DFT results

Ru(0001)-(2×2) with 0.25 ML of O in hcp sites, Ru atom (bonded to 10 C) of intact adsorbed RuCp2, at a coverage of 0.99/nm² | RPBE ΔSCF on r²SCAN+rVV10 geometries (remark: its lab check passed, but had no case like this; less sure for a transition metal in a compound) | Ru 3d5/2 XPS peak position on a Fermi-referenced binding-energy scale calibrated with one measured line 280.21 eV | ΔBE(Ru 3d5/2) vs. the substrate peak 0.21 eV